DFT results

## Ru(cymene) adsorbed on Ru(10-15), cymene: p-cymene
rev-vdW-DF2 results
shortest bond between an Ru atom of the adsorbate and an Ru atom of the surface: 2.49 Å
nearest surface Ru distance from adsorbate C: 2.16 Å
longest intra-adsorbate C-C bond length: 1.53 Å
internal Ru-C bond length of the adsorbate: 2.12 Å